| Formula | Symmetry | Case | Method | Result |
|---|---|---|---|---|
| zirconium silicide Zr5Si4 | P41212, No. 92 | C interstitial (C_i) | r²SCAN | binding energy E_b of one inserted C atom -0.40 eV; partial atomic volume of a single added C atom 6.8 Å³; net cell magnetic moment change ΔM for one added C atom 0.00 μ_B |
| manganese iron germanide MnFe2Ge3 | Cmmm, No. 65 | (0 0 1) slab | RPBE | RPBE adsorption energy of N -0.22 eV |
| zirconium vanadium selenide ZrV2Se4 | Cm, No. 8 | - | r2SCAN+rVV10 | crystal density 5.81 g cm⁻³; decomposition energy (negative if stable) -5 meV atom⁻¹; E_coh 5.09 eV/atom |
| ruthenium boride Ru2B3 | P63/mmc, No. 194 | temperature: 1600 | PET-MAD corrected by r2SCAN, by classical dynamics | average linear CTE (300–1600 K, MD with a DFT-corrected MLIP) 8.9 10⁻⁶/K |
| intermetallic Fe5Pt6Al(0 2 1) slab | Cmmm, No. 65 | - | r²SCAN | γ_surf 2.1 J m-2 |
| K3OCl(1 2 1) slab | Pnma, No. 62 | - | r2SCAN+rVV10 | γ_surf 0.4 J m-2 |
| potassium sodium gadolinium bromide KNa2GdBr6 | R3, No. 146 | - | r2SCAN+rVV10 | ΔH_f -2.0 eV/atom |
| scandium oxide Sc5O2 | C2/m, No. 12 | - | r²SCAN | rigidity modulus 61 GPa; Young's modulus (Y) 152 GPa |
| Sr6Sn2O | P21/c | - | r2SCAN+rVV10 | crystal density 4.46 g cm⁻³; decomposition energy (negative if stable) 67 meV atom⁻¹; E_coh 3.54 eV/atom |
| Sb3AsTe6 | Cm | - | HSE | calculated energy gap 0.5 eV |
| V5Ge3B(11-22) slab | P63/mcm, No. 193 | - | r²SCAN | vacuum work function 4.5 eV |
| Ti3SnO | Cmcm | (130) surface | r²SCAN | adsorption energy of the undissociated NH3 molecule with the r²SCAN meta-GGA -1.08 eV |